Simulation summary

compound, symmetry, theory, K_0 [GPa]
hexagonal CsPZn, P-6m2, LDA, 44
orthorhombic Lu3N9OSi5, Pbcm, PBEsol, 181